First-principles data

formula, space group, functional, mean net atomic charge of La from Bader analysis [e], mean net atomic charge of Co from Bader analysis [e], mean net atomic charge of Ga from Bader analysis [e], mean net atomic charge of S from Bader analysis [e]
La₃CoGaS₇, "P6₃, No. 173", DFT (r2SCAN), 1.96, 0.96, 1.31, -1.16